- (-111) facet of monoclinic HfO2 bearing 2.3 terminal and 2.3 bridging hydroxyl (OH) groups per square nanometer, reaction MoO2Cl2 → MoO2Cl* + Cl* at a full inhibitor layer of (dimethylamino)trimethylsilane (bound by SiMe3(NMe2) + H* → SiC3H9* + C2H7N; 3.1 per nm²), 1.31 nm² surface unit cell, gas-phase pressure of 10 Pa: transition-state theory on rev-vdW-DF2//r2SCAN+rVV10 (remark: not checked against measurements; from a constrained structure, not a true saddle; in the adsorbed product the ligand only bridges to the surface; the product can fall back, so it assumes a further step that takes 1 s; the top may be a constrained point on the way into the layer; the top of the way in, as none of the reaction's own was located; with estimated vibrations) log10 of the net rate per site in s⁻¹, ignoring competing reactions (250 °C) -12.5, log10 of the net rate per site in s⁻¹, ignoring competing reactions (400 °C) -12.7, log10 of the net rate per site in s⁻¹, ignoring competing reactions (550 °C) -12.7